DFT results

Formula & System & Theory & Remark & Result \\
\hline
β-Si3N4(0001) with 6.0 NH2 and 6.0 NH per nm² & band of the Si-N stretch of NH2 bonded to Si (3 modes per cell) at the reacting site before the step N-H* + SiPh(OMe)3 → N-SiPh(OMe)2* + MeOH, 1.5 nm² cell & r2SCAN+rVV10 & not checked against measurements & IR intensity per cell with the field normal to the surface 71 km/mol \\
low-cristobalite SiO$_2$(101) (single-silanol coverage: 4.9 nm⁻²) & band of the N-H stretch of NH bonded to C and Hf (one mode per cell) at the reacting site after the step O-HfCl3* + MeNH2 → O-HfCl2(NHMe)* + HCl (earlier: HfCl4 binds at O-H and loses Cl as HCl), supercell cross-section 1.6 nm² & r2SCAN+rVV10 & not checked against measurements; the product may have lower forms & IR intensity per cell with the field normal to the surface 4.3 km/mol \\
bare molybdenum (110) substrate & band of the antisymmetric C-H stretch of CH3 bonded to Pt (2 modes per cell) at the reacting site after the step Pt(MeCp)Me3 → Pt(MeCp)Me2* + Me*, supercell cross-section 1.1 nm² & PBEsol & not checked against measurements; other bonds also changed, which the equation doesn't show; the product may have lower forms & IR intensity per cell with the field normal to the surface 1.7 km/mol \\
otherwise H-terminated Si(110) & band of the Si-H stretch of SiH2 bonded to C and Ge (2 modes per cell) at the reacting site after the step SiH3CH3(g) → SiH2CH3* + H* (at two bonded surface atoms (bare Ge and bare Ge)), supercell cross-section 1.3 nm² & rev-vdW-DF2 & not checked against measurements; the product may have lower forms & IR intensity per cell with the field normal to the surface 4.0 km/mol \\
HfO$_2$($\bar{1}$11) (monoclinic, hydroxylated, terminal OH 2.3/nm², bridging OH 2.3/nm²) & band of the Hf-O stretch of OH bonded to two Hf (mixed with the antisymmetric Hf-O stretch of O bonded to three Hf and Mo; one mode per cell) at the reacting site after the step O-H* + MoF6 → O-MoF5* + HF, supercell cross-section 1.3 nm² & PBEsol & not checked against measurements; other bonds also changed, which the equation doesn't show; the product may have lower forms; less sure, as it couples to atoms that were held & IR intensity per cell with the field normal to the surface 0.2 km/mol \\
a-InGaZnO$_4$ (6.9 OH/nm²) & band of the antisymmetric Si-Cl stretch of Cl bonded to Si (2 modes per cell) at the reacting site after the step O-H* + O-Si(SiCl3)Cl2* → (O)2Si(SiCl3)Cl* + HCl (earlier: Si2Cl6 binds at O-H and loses Cl as HCl; SiCl3 = trichlorosilyl), supercell cross-section 1.2 nm² & PBEsol & not checked against measurements; one small patch, and a learned potential made the glass; another conformer than in r2SCAN+rVV10; a dipole slope is far from the other methods'; the product may have lower forms; rough, from few k-points & I$_{IR}$ per cell (in-plane, x + y) 170 km/mol \\
bare Ru(0001) & band of the bend of SiH bonded to three Ru (2 modes per cell) at the reacting site after the step SiH3* → SiH2* + H* (earlier: SiH4 dissociates at its bond to H), 1.0 nm² cell & r2SCAN+rVV10 & not checked against measurements; other bonds also changed, which the equation doesn't show; the product may have lower forms & IR intensity per cell with the field normal to the surface 0.0 km/mol \\
GaN(10-10), with one NH2 on each top Ga and one H on each top N & band of the rock of NH2 bonded to Ga (the lower in wavenumber of 2 such; one mode per cell) at the reacting site after the step N-H* + HfCl4 → N-HfCl3* + HCl, 1.0 nm² cell & r2SCAN+rVV10 & not checked against measurements; the product may have lower forms & IR intensity per cell with the field normal to the surface 3.0 km/mol \\